trigonal Sn$_3$S$_2$Se$_4$ (space group P$\bar{3}$m1, no. 164), under biaxial strain of +4.5% in the (0001) plane by rVV10 (remark: doubtful: it relaxed to a cell whose proportions differ from the given one's by over 8%) -> strain energy 28.09 meV/atom, mean in-plane stress (negative in compression) 3.547 GPa
tetragonal YSc$_2$InN$_4$ (space group P4mm, no. 99), biaxially strained by +2.25% in the (001) plane, cell otherwise fixed by PET-OMAD-S+D3(BJ) (machine-learned potential) -> strain energy 16.57 meV/atom, mean in-plane stress (negative in compression) 9.090 GPa
trigonal In$_2$GaTe$_2$Se (space group P$\bar{3}$m1, no. 164), under biaxial strain of +3% in the (11$\bar{2}$0) plane by HSE06 -> strain energy 10.98 meV/atom, mean in-plane stress (negative in compression) 2.243 GPa
cubic pyrochlore Ca$_2$Ta$_2$O$_7$, under uniaxial strain of -4.5% in the [111] direction by r²SCAN+SOC -> strain energy 24.12 meV/atom, axial stress under uniaxial loading (tensile positive) -13.23 GPa
ScBiO3 (space group Cc), +3% biaxial strain in the (001) plane by PET-OMAD-S (machine-learned potential) -> strain energy 9.669 meV/atom, mean in-plane stress (negative in compression) 3.611 GPa
Rb2PtSe2 (space group Immm), +1.2% biaxial strain in the (100) plane by SOGGA -> strain energy 1.287 meV/atom, mean in-plane stress (negative in compression) 0.633 GPa
tetragonal ordered Sn$_{0.125}$Ge$_{0.75}$Si$_{0.125}$ (space group I$\bar{4}$, no. 82), under biaxial strain of +2% in the (001) plane by GFN1-xTB (tight binding) -> strain energy 6.002 meV/atom, mean in-plane stress (negative in compression) 1.917 GPa
TaRu5Si4 (space group P4/mmm), +0.75% biaxial strain in the (110) plane by GAM (remark: doubtful) -> strain energy 1.889 meV/atom